Simulation summary

With ωB97M-V//ωB97X-D3(BJ), we obtain for gaseous Fe(OAc)3⁺ (triplet, cation of: tris(acetato)iron) (remark: the quintet is spin-contaminated, so the true gap may differ much) an electronic energy of the quintet relative to the triplet of 0.51 eV.